Calculated properties

* bare germanium (001) surface with a 2×1 reconstruction, band of the Si-H stretch of SiH bonded to two Cl and Ge (one mode per cell) at the reacting site after the step SiH2Cl2(g) → SiHCl2* + H* (at the two atoms of one dimer (bare Ge and bare Ge)), in-plane cell area of 2.6 nm²: rev-vdW-DF2 (remark: the product may have lower forms) average length of the stretching bonds 1.495 Å
* product complex of the gas-phase ligand exchange IrF$_6$ + Al(N(CH$_3$)$_2$)3 → Ir(N(CH$_3$)$_2$)F$_5$ + Al(N(CH$_3$)$_2$)2F, spin multiplicity 4: ωB97X-D3(BJ) (remark: spin-contaminated) entropy minus the summed entropies of the isolated reactants, all at 1 bar and 298 K -120.6 J/(mol K), F-Al distance (shortest additional bond between the two reactants) 1.85 Å, F-Al Mayer bond order (shortest additional bond between the two reactants) 0.64, F-Al distance (longest additional bond between the two reactants) 1.87 Å, F-Al Mayer bond order (longest additional bond between the two reactants) 0.63, Hirshfeld partial charge summed over the first reactant's atoms -1.16 e
* PtSSe (Se-Pt-S from the bottom) on PtS$_2$ bilayer in AbC BcA stacking, stacking listed bottom to top, anions in uppercase, layers strained to a common in-plane lattice constant: optB86b-vdW (remark: not checked against measurements) E$_v$ vs. top-surface vacuum level -6.405 eV, CBM vs. vacuum (top surface) -5.379 eV
* Ir_i in amorphous Si$_4$O$_5$N$_2$, charge q = +1, E$_F$ − E$_{VBM}$ = E$_g$/2, mean of the per-cell minimum-energy sites: r²SCAN (remark: not checked against measurements; a learned potential made the glass) heat of solution relative to bulk Ir 3.66 eV, dissolution energy with respect to a free Ir atom -3.44 eV
* hexagonal WSe$_2$ (P6$_3$/mmc, hexagonal), 2H phase, sheared along [$\bar{1}$2$\bar{1}$0] on (10$\bar{1}$0), remaining stresses zero: r2SCAN+rVV10 relative change in shear-plane spacing at 21% shear strain 4.4 %, relative change in shear-plane spacing at 24.5% shear strain 5.6 %
* V_O with added H near the a-HfO$_2$/a-SiO$_2$ interface, z = 2.7 Å into amorphous HfO$_2$, with z = 0 at interface 1: TASK (remark: one site in one model; a metastable level in HSE06; the glass itself may hold the carrier; includes a wider rearrangement of the stack; the same calculation in HSE06 missed its lab check) (0/-1) charge transition level above the VBM of amorphous HfO$_2$ 4.46 eV
* TiO$_2$:Ce (rutile, 1 Ce_Ti in 16 f.u.), stress-free, space group Cm: GGA-PBEsol (remark: not checked against measurements; the rutile cell can't hold a distortion that may lower it; its symmetry isn't settled) lowest optical phonon frequency at q = 0 (48-atom cell, no non-analytic correction) 9 1/cm, highest long-wavelength optical phonon frequency (48-atom cell, no longitudinal-transverse splitting) 797 1/cm
* SiIN(C(CH$_3$)(NCH$_3$))(CH$_3$) on Ni/Si-terminated NiSi (010) in the b < a < c axis setting: rev-vdW-DF2 net Bader charge of the adsorbate -1.21 e, ΔΦ$_{ads}$ at an area of 1.16 nm² per adsorbate -0.38 eV, highest harmonic wavenumber of the adsorbate 3008 1/cm
* O interstitial defect near the SiO$_2$–GaN(1$\bar{1}$00) interface, z = 0.5 Å into a-SiO$_2$ (z = 0 at interface 1), nearest bonded atoms 2 Si at q = 0 and 2 Si at q = -2: TASK (remark: one site in one model; a metastable level in HSE06; the defect moves or rebonds away from this site; not converged with the cell's size; the same calculation in HSE06 missed its lab check) energy of the -1/-2 transition level relative to the valence-band edge of GaN 1.97 eV
* NbBr$_5$/NbSi$_2$(10$\bar{1}$2) (Si termination, CH$_3$ precoverage 6.5 nm⁻²), in-plane cell area 1.53 nm²: rev-vdW-DF2 (remark: this method missed its lab check on clean surfaces; the surface itself rearranges; includes a transfer of charge that depends on the cell, and is probably overstated; it may split as it lands; may include a further rebuilding of the surface) adsorption energy, with more negative values meaning stronger binding -1.02 eV
* AlN, $\mathrm{Pt_{Al}}$, charge -1, spin 1, about Cs symmetry, nucleus: Al with 4 N at 1.85 to 1.91 Å, 3.03 Å from the atom with the most spin: HSE (remark: the isotropic part lacks core polarization) isotropic component of the aluminum-27 hyperfine interaction -3.94 MHz, axial part b of the aluminum-27 hyperfine interaction (A∥ = A$_{iso}$ + 2b) 0.54 MHz
* equilibrium in water between reactants [MoO$_2$(C$_2$O$_4$)(OH)(H$_2$O)]⁻ + C$_2$H$_2$O$_4$ and products [MoO$_2$(C$_2$H$_2$O$_4$)(C$_2$O$_4$)(OH)]⁻ + H$_2$O, ligand, in any protonation state: oxalate: PBE0-D3(BJ)/SMD//B3LYP-D4 with 12 explicit outer waters (remark: not checked against measurements, and ωB97M-V/SMD's mean absolute error on binding constants is 2.5 log units) log K$_{eq}$ at 25 °C -1.7
* Si(111), with one OH on each top Si atom, band of the symmetric C-H stretch of CH3 bonded to Si (3 modes per cell) at the reacting site after the step O-H* + SiMe3(NMe2) → O-SiMe3* + HNMe2, 1.2 nm² cell: GGA-PBEsol (remark: an idealized termination; the product may have lower forms) average length of the stretching bonds 1.104 Å
* amorphous ZrO2 on amorphous Al2O3, Zr atom (bonded to 6 O at 2.00 to 2.40 Å and 1 Al at 3.20 Å; 2.0 Å from the defect's centre; 0.4 Å into the amorphous ZrO2 from the interface) at an O vacancy (charge +1; spin moment 1 μB; 0.5 Å into the amorphous Al2O3 from the interface) in a stack: PBEsol ΔSCF on HSE06 geometries (remark: atoms' shifts narrowly missed their lab check; one small model of the interface; the mean of any spin-split line) Zr 3d chemical shift from the average binding energy in the bulk-like region of the amorphous ZrO$_2$ in the absence of the defect 0.16 eV
* amorphous In-Zn-O with In:Zn = 1:3, O atom (bonded to 4 Zn; 3.86 Å from the defect) at an O vacancy holding two H (charge +2; as one H on metal and a hydroxyl; the missing O was bonded to 3 In and 1 Zn; nearest metals Zn at 1.7 Å, In at 2.0 Å, In at 2.6 Å, In at 3.0 Å and In at 3.6 Å): r²SCAN (remark: not checked against measurements; a learned potential made the glass; without the cell's charged background, about 0.2 eV higher per unit of positive charge; with the core hole its sign may differ) initial-state O 1s core-level shift (CLS) from the mean O binding energy in the defect-free film 0.07 eV, initial-state chemical shift of the O 1s XPS binding energy from the same atom's defect-free value -0.04 eV
* SiO$_2$(101) (α-cristobalite, 4.9 single silanols/nm²), reaction O-Si(SiCl3)Cl2* + NH3 → O-SiCl2(NH2)* + SiHCl3 (co-reactant's ligand exchange; following O-H* + Si2Cl6 → O-Si(SiCl3)Cl2* + HCl; the grafted Si is bonded to one O of the surface; SiCl3 = trichlorosilyl), in-plane supercell area of 1.63 nm²: HSE06-D3(BJ)//r2SCAN+rVV10 (remark: r2SCAN+rVV10 missed its lab check on barriers) energy barrier relative to the adsorbed reactants 1.09 eV, ΔE‡ relative to separated reactants 0.44 eV, transition-state energy relative to the adsorbed products 1.39 eV
* non-crystalline In–Ga–Zn oxide with [In]:[Ga]:[Zn] = 1:3:2, O atom (neighbours Zn at 1.89 Å (which has 4 O), Ga at 1.90 Å (5 O), Ga at 1.99 Å (3 O); 3.13 Å from the defect) at an O vacancy holding one H (charge -1; as H on metal; the missing O was bonded to 2 Ga and 1 Zn; nearest metals Ga at 1.5 Å, Ga at 1.6 Å, Zn at 2.0 Å, Ga at 3.5 Å and Zn at 3.5 Å): HSE06 on r2SCAN geometries (remark: such values missed their lab check; a learned potential made the glass; metals trap two of the electrons, and in HSE06 such forms are almost never as stable as charge +1) C_Q (e²qQ/h) of ¹⁷O 4.56 MHz, electric-field-gradient (EFG) asymmetry η 0.67
* crystalline Si$_3$Ge (P-4m2) with 3.8×10²⁰ cm⁻³ of Sn impurities at 1.04% Si-site occupancy, ordered alloy, neutral dopants (periodic supercell), site neighbored by 2 Si and 2 Ge, pristine r2SCAN lattice, site symmetry mm2, spin-orbit coupling excluded: r²SCAN (remark: the same calculation in HSE06 missed its lab check; another form is close in energy, and other methods may prefer it) calculated Δ(E$_C$ − E$_V$) on doping for the host-like band edges -0.020 eV
* amorphous In-Ga oxide (In:Ga = 3:1), O atom (neighbours Ga at 1.86 Å (which has 5 O), In at 2.19 Å (6 O), In at 2.23 Å (4 O), In at 2.24 Å (6 O); 3.26 Å from the defect) at an O vacancy holding one H (charge -1; as H on metal; the missing O was bonded to 4 In; nearest metals In at 2.0 Å, In at 2.3 Å, In at 2.3 Å, In at 2.3 Å and In at 3.6 Å): LAK on r2SCAN geometries (remark: such values missed their lab check; a learned potential made the glass; it may ionize in a larger cell; metals trap two of the electrons, and in HSE06 such forms are almost never as stable as charge +1; the sign means little, as η is near 1) C_Q (e²qQ/h) of ¹⁷O 2.52 MHz, electric-field-gradient (EFG) asymmetry η 0.98
* supported cluster of 5 niobium atoms on bare β-Mo$_2$N(001), minimum-energy configuration found, non-reacted with the surface: GGA-PBEsol (remark: the same calculation in r2SCAN+rVV10 missed its lab check; rests on an intact structure that is metastable against reacting with the surface) E$_{frag}$ (3 + 2 atoms, fragments adsorbed) 1.79 eV
* gaseous Ge(SiCl3)Cl3, name: trichloro(trichlorosilyl)germane: G0W0@ωB97X-D3(BJ)//ωB97X-D3(BJ) binding energy of occupied level 7 counted down from the HOMO, degenerate levels counted once 14.4 eV, binding energy of occupied level 8 counted down from the HOMO, degenerate levels counted once 14.8 eV, binding energy of occupied level 9 counted down from the HOMO, degenerate levels counted once 15.4 eV, binding energy of occupied level 10 counted down from the HOMO, degenerate levels counted once 17.6 eV, binding energy of occupied level 11 counted down from the HOMO, degenerate levels counted once 19.1 eV
* single Re atom on freestanding monolayer 1H-WS$_2$ with one W and its six coordinating S atoms removed: HSE06+rVV10 on r2SCAN+rVV10 geometries (remark: the same calculation in r2SCAN+rVV10 missed its lab check; the empty opening is metastable) adsorption energy at the most stable site, relative to the isolated atom (positive = bound) 8.10 eV, energy relative to an adatom on the pristine sheet at its deepest site -7.27 eV
* the reaction tmeda* → CH3N(CH3)CH2CHN(CH3)CH3* + H* on Co/Si-terminated CoSi2(110), tmeda: tetramethylethylenediamine: harmonic transition-state theory on optB88-vdW//rev-vdW-DF2 (remark: the same calculation in rev-vdW-DF2 missed its lab check on barriers) log10 of the forward rate constant in s⁻¹ at 200 °C 5.4, log10 of the forward rate constant in s⁻¹ at 300 °C 7.0, log10 of the forward rate constant in s⁻¹ at 400 °C 8.1, log₁₀(k_−1/s⁻¹), reverse step, per site with θ = 1 for each reacting adsorbate, T = 300 °C 4.0, log10 of the probability of reaction per surface impingement from the gas at 300 °C -0.1
* RhCl adsorbed on Al/Rh-terminated RhAl(110) precovered with 5.9 AlCl per nm², 1.01 nm² cell: rev-vdW-DF2 (remark: this method missed its lab check on clean surfaces; an adsorbed state may be short-lived) formation energy E$_f$ with respect to solid rhodium and gaseous HCl and H$_2$ -1.70 eV, shift in adsorption energy vs. the clean surface (positive if weaker) -1.55 eV